Computed values

Calculations on 2H-CdSe (P6₃mc) with I substituting for 2.78% of the Se, 4.9×10²⁰ cm⁻³ (ordered doping with neutral centers, lattice parameters constrained to undoped r2SCAN+rVV10 values, excluding spin-orbit coupling) with LAK on r2SCAN geometries (remark: not checked against measurements) yield an electron–dopant scattering potential (rms matrix element × cell volume) for states 0.45 Å⁻¹ apart and 0.98 eV from the band edge of 17 eV Å³.

With TASK on r2SCAN geometries, we obtain for AlN:Si (P63mc, [Si] = 1.3×10²¹ cm⁻³, 2.78% of Al sites) (neutral dopants in periodic images, cell of undoped host at r2SCAN, C_s, no SOC) (remark: not checked against measurements; another form is close in energy, and other methods may prefer it) an electron–dopant scattering potential (rms matrix element × cell volume) for states 0.63 Å⁻¹ apart and 0.80 eV from the band edge of 47 eV Å³.